Calculated properties

In3GaN4 (space group #156), +0.5% (0001) biaxial strain; PET-OMat-S (machine-learned potential); energy relative to the unstrained structure: 0.574 meV per atom; ⟨σ_∥⟩ (tension positive): 1.218 GPa
W2Mo5 (space group C2/m), -0.5% uniaxial strain along [001]; SevenNet-l3i5 (machine-learned potential); energy relative to the unstrained structure: 0.193 meV per atom; longitudinal stress in uniaxial tension (+) or compression (−): -0.773 GPa
Ga4TeSe3 (space group #156), uniaxially strained by +2.25% along [11-20], zero transverse strain; rVV10; energy relative to the unstrained structure: 3.108 meV per atom; longitudinal stress in uniaxial tension (+) or compression (−): 1.590 GPa
Si2CGe (space group #115), uniaxial strain ∥ [110]: +1%; GFN1-xTB (tight binding); energy relative to the unstrained structure: 0.631 meV per atom; longitudinal stress in uniaxial tension (+) or compression (−): 1.325 GPa
SnSi4Ge5 (space group #44), [001], [100] shear strain component = +1.5%; GFN1-xTB (tight binding); energy relative to the unstrained structure: 0.719 meV per atom; shearing stress: 0.642 GPa
Ga4ScAlN6 (space group #8), uniaxial strain ∥ [001]: -3.6%; PET-MAD-S 1.6 (machine-learned potential); energy relative to the unstrained structure: 10.71 meV per atom; longitudinal stress in uniaxial tension (+) or compression (−): -7.928 GPa
MgSiN2 (space group R3m), -3% biaxial strain in the (0001) plane; PET-OMat-S+D3(BJ) (machine-learned potential); energy relative to the unstrained structure: 25.23 meV per atom; ⟨σ_∥⟩ (tension positive): -13.32 GPa
rock-salt LaP (space group Fm-3m), +1.2% biaxial strain in the (001) plane; PBEsol; energy relative to the unstrained structure: 4.287 meV per atom; ⟨σ_∥⟩ (tension positive): 2.212 GPa
KYAg8 (space group C2/m), -4.5% biaxial strain in the (001) plane, other dimensions held; MACE-MPA-0 (machine-learned potential); energy relative to the unstrained structure: 34.96 meV per atom; ⟨σ_∥⟩ (tension positive): -6.126 GPa
Cs2CuScCl6 (space group P-3m1), -0.5% biaxial strain in the (11-20) plane; PBEsol; energy relative to the unstrained structure: 0.321 meV per atom; ⟨σ_∥⟩ (tension positive): -0.213 GPa
HfZrO4 (space group #115), uniaxial strain ∥ [001]: +1%; PBEsol; energy relative to the unstrained structure: 0.983 meV per atom; longitudinal stress in uniaxial tension (+) or compression (−): 2.739 GPa
WMoSe4, atomically thin sheet, uniaxial strain of +1.5% in the sheet plane, transverse to the shortest primitive vector; PET-MAD-S 1.6 (machine-learned potential); energy relative to the unstrained structure: 2.323 meV per atom; uniaxial stress (tension positive): 1.553 N/m
Ga7Te10 (space group #155), +2% (0001) biaxial strain; PET-MAD-S 1.6 (machine-learned potential); energy relative to the unstrained structure: 2.753 meV per atom; ⟨σ_∥⟩ (tension positive): 0.677 GPa
3C-SiC, +1% (001) biaxial strain; PET-MAD-S 1.6+D3(BJ) (machine-learned potential); energy relative to the unstrained structure: 2.484 meV per atom; ⟨σ_∥⟩ (tension positive): 3.843 GPa
ZrSi2O6 (space group #21), [001], [100] shear strain component = +3%; rigid-ion Morse (force field); energy relative to the unstrained structure: 0.380 meV per atom; shearing stress: 0.261 GPa
SrScSn2Si2 (space group Amm2), -1% biaxial strain in the (001) plane; LDA (remark: doubtful); energy relative to the unstrained structure: 1.647 meV per atom
monoclinic HfO2, uniaxial strain ∥ [100]: -3%; PBE; energy relative to the unstrained structure: 7.676 meV per atom; longitudinal stress in uniaxial tension (+) or compression (−): -6.515 GPa
TiPdSi2 (space group #31), (001) biaxial strain, ε_∥ = -4.5%, ε_⊥ = 0; PET-OMat-S (machine-learned potential); energy relative to the unstrained structure: 71.75 meV per atom; ⟨σ_∥⟩ (tension positive): -19.86 GPa
Sn2S3Se (space group Imm2), +1.5% biaxial strain in the (001) plane; r2SCAN; energy relative to the unstrained structure: 2.283 meV per atom; ⟨σ_∥⟩ (tension positive): 1.013 GPa
BaSrTi2O6 (space group Fm-3m), +1.5% biaxial strain in the (001) plane, other dimensions held; PBEsol; energy relative to the unstrained structure: 6.681 meV per atom; ⟨σ_∥⟩ (tension positive): 6.017 GPa
Ag9InSnSb (space group P4mm), +2.4% uniaxial strain along [110], other dimensions held; SevenNet-l3i5 (machine-learned potential); energy relative to the unstrained structure: 2.890 meV per atom; longitudinal stress in uniaxial tension (+) or compression (−): 1.878 GPa
Ge3Si7 (space group Imm2), -0.8% biaxial strain in the (001) plane; GFN1-xTB (tight binding); energy relative to the unstrained structure: 1.141 meV per atom; ⟨σ_∥⟩ (tension positive): -1.015 GPa
Fe5Co2Ni3 (space group P4/mmm), +2.25% shear strain between [001] and [110]; MACE-MPA-0 (machine-learned potential); energy relative to the unstrained structure: 1.829 meV per atom; shearing stress: 2.271 GPa
InAl5N6 (space group #156), -1.6% (0001) biaxial strain; LDA; energy relative to the unstrained structure: 8.215 meV per atom; ⟨σ_∥⟩ (tension positive): -7.145 GPa
Al2NP (space group #160), uniaxially strained by +1% along [1-100], zero transverse strain; PBEsol; energy relative to the unstrained structure: 0.634 meV per atom; longitudinal stress in uniaxial tension (+) or compression (−): 1.496 GPa
Ni3Cu2Al5 (space group #123), uniaxial strain ∥ [110]: +3%; PET-OMat-S (machine-learned potential); energy relative to the unstrained structure: 5.469 meV per atom; longitudinal stress in uniaxial tension (+) or compression (−): 4.697 GPa
cubic ZnSe, -0.75% (110) biaxial strain; rSCAN; energy relative to the unstrained structure: 0.969 meV per atom; ⟨σ_∥⟩ (tension positive): -0.821 GPa
Co6ZrSiGe5 (space group #183), -1.5% (0001) biaxial strain; MACE-MPA-0 (machine-learned potential); energy relative to the unstrained structure: 7.308 meV per atom; ⟨σ_∥⟩ (tension positive): -6.169 GPa
LaYO3 (space group #12), (001) biaxial strain, ε_∥ = -3%, ε_⊥ = 0; SevenNet-0 (machine-learned potential); energy relative to the unstrained structure: 26.77 meV per atom; ⟨σ_∥⟩ (tension positive): -9.843 GPa
MgHfTiO5 (space group #38), -2% (100) biaxial strain; PBEsol; energy relative to the unstrained structure: 11.29 meV per atom; ⟨σ_∥⟩ (tension positive): -7.551 GPa
Cs4HgCdTe2 (space group #166), (0001) biaxial strain, ε_∥ = +2%, ε_⊥ = 0; PET-OMAD-S (machine-learned potential); energy relative to the unstrained structure: 3.607 meV per atom; ⟨σ_∥⟩ (tension positive): 0.671 GPa
CdZn3S3Se (space group #160), uniaxial strain ∥ [0001]: -1%; Stillinger-Weber (force field); energy relative to the unstrained structure: 0.748 meV per atom; longitudinal stress in uniaxial tension (+) or compression (−): -1.091 GPa